- gaseous Htriaz, name: 1,3-diisopropyltriazene: G0W0@ωB97X-D3(BJ)//ωB97X-D3(BJ) (remark: not checked against measurements) binding energy of occupied level 21 (counted from the highest, with levels of like energy grouped) 32.1 eV